Computed values

bare m-ZrO2(-111) surface, N atom (bonded to 2 C and Si) of intact adsorbed SiH2(NEt2)2, surface coverage 0.75 nm⁻²
functional: r2SCAN+rVV10
bond length N-C: 1.46 Å
bond length N-Si: 1.73 Å
height above the adsorbate-free surface's top heavy atom: 2.4 Å

adsorbate-free Mo(110), N atom (in C2H6N; bonded to 2 C, and to 2 Mo of the surface) of reacted W(NtBu)2(NMe2)2 (split into C10H24N3W (on Mo) and C2H6N (on Mo)), surface coverage 0.65 nm⁻²
functional: r2SCAN+rVV10
remark: other products may be lower
bond length N-C: 1.47 Å
shortest bond length N-Mo (to the surface): 2.20 Å
longest bond length N-Mo (to the surface): 2.21 Å
height above the adsorbate-free surface's top heavy atom: 1.8 Å

bare MgO(100) surface, N atom (bonded to 2 C and Si, and to Mg of the surface; one of 2 alike) of intact adsorbed SiMe2(NMe2)2, surface coverage 0.71 nm⁻²
functional: r2SCAN+rVV10
bond length N-C: 1.48 Å
bond length N-Si: 1.78 Å
bond length N-Mg (to the surface): 2.47 Å
height above the adsorbate-free surface's top heavy atom: 2.6 Å

amorphous HfO2 with 6.7 OH groups/nm², N atom (in C7H11HfN; bonded to 2 C and Hf, and to Hf of the surface) of the adsorbed product of the step O-H* + O-Hf(C5H5)(NMe2)2* → (O)2Hf(C5H5)(NMe2)* + HNMe2 (earlier: HfCp(NMe2)3 binds at O-H and loses NMe2 as HNMe2), surface coverage 0.84 nm⁻²
functional: r2SCAN+rVV10
remark: one small patch, and a learned potential made the glass; the product may have lower forms
bond length N-C: 1.47 Å
bond length N-Hf: 2.31 Å
bond length N-Hf (to the surface): 2.29 Å
height above the adsorbate-free surface's top heavy atom: -0.8 Å

bare amorphous Al2O3, N atom (bonded to 2 C, and to Al of the surface) of intact adsorbed pyridine, coverage 0.90 per nm²
functional: r2SCAN+rVV10
remark: one small patch, and a learned potential made the glass; a bond of the surface opens
bond length N-C: 1.35 Å
bond length N-Al (to the surface): 2.00 Å
height above the adsorbate-free surface's top heavy atom: 0.6 Å

α-cristobalite SiO2(101) at a surface fluorine coverage of 4.9 nm⁻², N atom (in C2H6N; bonded to 2 C, and to Si of the surface) of reacted Zr(NMe2)4 (split into C6H18FN3Zr (with F from the slab, on O and Si) and C2H6N (on Si)), surface coverage 0.61 nm⁻²
functional: r2SCAN+rVV10
remark: other products may be lower
bond length N-C: 1.46 Å
bond length N-Si (to the surface): 1.71 Å
height above the adsorbate-free surface's top heavy atom: -0.1 Å

hydroxylated hexagonal La2O3(0001) surface at a coverage of 10.0 OH nm⁻², N atom (in C6H18N3Zr; bonded to 2 C and Zr; accepting an H bond from O; one of 3 alike) of the adsorbed product of the step O-H* + Zr(NMe2)4 → O-Zr(NMe2)3* + HNMe2, surface coverage 0.83 nm⁻²
functional: r2SCAN+rVV10
remark: one of several forms of this termination; the surface is metastable, as it has a lower form; the product may have lower forms
bond length N-C: 1.45 Å
bond length N-Zr: 2.20 Å
hydrogen-bond length from H to its acceptor (accepted from O): 2.02 Å
height above the adsorbate-free surface's top heavy atom: 1.8 Å